Computed values

Q: What does one-shot HSE06 on r2SCAN+rVV10 orbitals and geometries give for a free-standing (111) film of 3 cation layers cut from monoclinic (P21/c) ZrO2 (with 4 × (O replaced by 2 F) on each face per 49 Å² cell) (remark: not checked against measurements; the k-mesh can miss a band edge)?
A: The average ionization potential of the two surfaces is 10.51 eV, the electron affinity averaged over both surfaces is 4.76 eV and the calculated electronic band gap (counting any surface states) is 5.75 eV.

Task: estimate the one-shot HSE06 on r2SCAN+rVV10 orbitals and geometries result for a free-standing (100) film of 2 cation layers cut from polar orthorhombic (Pca21) Hf0.5Zr0.5O2 (polar axis c, Hf and Zr in alternate planes, in-plane lattice relaxed, with areas as cut, bare, faces named by its polarization as cut) (remark: not checked against measurements; the film left that phase as it relaxed, and what it became depends on the search; the k-mesh can miss a band edge).
Answer: ionization potential E_vac − E_VBM at the positively polarized surface 9.44 eV, ionization energy (IE) at the face with negative polarization charge 9.44 eV, electron affinity E_vac − EC on the side with positive bound polarization charge 2.85 eV, electron affinity χ of the negatively poled surface 2.85 eV and calculated electronic band gap (counting any surface states) 6.58 eV

Q: What does r2SCAN+rVV10 give for a freestanding (010)-oriented antipolar Pbca HfO2 thin film with a thickness of 6 cation layers (indexed on a 10.0 × 5.2 × 5.0 Å cell, with 5 H2O taken up on each face per 50 Å² cell) (remark: not checked against measurements; some molecules are loosely bound and turn easily; sensitive to the arrangement of H; the k-mesh can miss a band edge)?
A: The average ionization potential of the two surfaces is 5.97 eV, the electron affinity averaged over both surfaces is 1.00 eV and the calculated electronic band gap (counting any surface states) is 4.97 eV.